## Mg2SiO4 [P-3m1], (10-10) surface, ending in half a plane of Mg over 2 O, from the bulk band edges
HSE06 results
CBM depth below vacuum: -0.7 eV

## chalcopyrite silver thiogallate(110) slab, S termination above AgGa, from the bulk band edges
r2SCAN results
CBM depth below vacuum: 4.5 eV

## BaMg2Bi2(101) slab [I4/mmm], Bi termination above Mg, from the bulk band edges
r²SCAN+rVV10 results
CBM depth below vacuum: 3.9 eV

## CaReO4Cl·2H2O(130) slab [Cmcm], O (out of ReO4) termination above ClH2, ReO3 (out of ReO4) and Ca, from the bulk band edges
r2SCAN results
CBM depth below vacuum: 4.3 eV

## cesium tetrabromomanganate(II) [Pnma], (001)-oriented surface, Cs termination above 2 Br, from the bulk band edges
r²SCAN+U+rVV10 results
CBM depth below vacuum: 1.6 eV

## Ca5Ge3O11(010) slab [P-1], 2 O (out of GeO2) termination above Ca, Ge (out of GeO2) and O, from the bulk band edges
r2SCAN results
CBM depth below vacuum: 1.8 eV

## Li7NbO6(11-23) slab [R3], Li termination above 2 Li, from the bulk band edges
r2SCAN results
CBM depth below vacuum: 0.8 eV

## In3GaN4 [Cm], (001) surface, ending in half a plane of In over In and N, from the bulk band edges
r2SCAN results
CBM depth below vacuum: 4.4 eV